Computed values

According to optB88-vdW, the (10-10) face of Ca3IrIn3Ge2 [P-62m] (film thickness 12.6 Å) (remark: doubtful: it includes the strain energy of another functional's geometry) has a surface energy γ of 1.01 J/m².
At the HSE06 level, the (001) surface of Ti2NbIn [Cmcm] (7.1 Å film) (remark: doubtful: it includes the strain energy of another functional's geometry) shows a surface energy γ of 2.02 J/m².
At the PBEsol level, the (110) face of CoPd3 [P4/mmm] (film thickness 7.6 Å) shows a surface energy γ of 2.03 J/m².
At the SevenNet-l3i5 (machine-learned potential) level, the (010) face of RuIrO4 [Cmmm] (film thickness 9.5 Å) shows a surface energy γ of 1.13 J/m².
According to PBEsol, the (100) face of LaPdNiSb2 [P4/nmm] (film thickness 4.6 Å) has a surface energy γ of 0.88 J/m².
According to HSE06, the (110) face of CaLaIrCu [Amm2] (film thickness 8.6 Å) (remark: doubtful: it includes the strain energy of another functional's geometry) has a surface energy γ of 0.82 J/m².
At the PBEsol level, the (110) face of PdNiCu [I4mm] (film thickness 9.4 Å) shows a surface energy γ of 2.06 J/m².
According to PBEsol, the (11-20) face of Cd2Zn2S3Se [R3m] (film thickness 10.0 Å) has a surface energy γ of 0.40 J/m².
According to PET-OMat-S (machine-learned potential), the (010) face of Hf6In5Sb [Cmmm] (film thickness 19.8 Å) has a surface energy γ of 1.14 J/m².
At the PBEsol level, the (001) face of Zr6N2O [Pnnm] (film thickness 19.5 Å) shows a surface energy γ of 2.32 J/m².
At the PBEsol+D3(BJ) level, the (11-20) surface of GaAl4AsSb4 [R3m] (6.4 Å film) (remark: doubtful: it includes the strain energy of another functional's geometry) shows a surface energy γ of 0.90 J/m².
At the HSEsol level, the (101) face of BaLa4 [I4/mmm] (film thickness 7.3 Å) (remark: doubtful: it includes the strain energy of another functional's geometry) shows a surface energy γ of 0.72 J/m².
According to PBEsol, the (110) face of Mg5Sn2 [Ibam] (film thickness 13.1 Å) has a surface energy γ of 0.56 J/m².
At the PBEsol level, the (100) face of PtPd8Zn2 [C2/m] (film thickness 6.7 Å) shows a surface energy γ of 2.00 J/m².
At the optPBE-vdW level, the (010) face of MgCu2SiSe3Te [Cm] (film thickness 12.2 Å) (remark: doubtful: it includes the strain energy of another functional's geometry) shows a surface energy γ of 0.57 J/m².
At the HSE06 level, the (101) face of Y3AgZn2 [P4/mmm] (film thickness 6.7 Å) (remark: doubtful: it includes the strain energy of another functional's geometry) shows a surface energy γ of 1.35 J/m².